First-principles data

Ti5Si3 [P6_3/mcm, #193], oxygen–vacancy complex (O_i–V_Ti), Ti vacancy, Wyckoff position 6g by PBEsol (remark: not checked against measurements; a lower pair with a displaced host atom isn't counted) -> formation energy relative to that of O's most stable site (extreme Ti-rich limit, where a native defect costs no energy) 4.03 eV, formation energy relative to that of O's most stable site (extreme Si-rich limit, where a native defect costs no energy) 2.61 eV, formation energy relative to that of O's most stable site (chemical potentials midway between their two extremes) 3.32 eV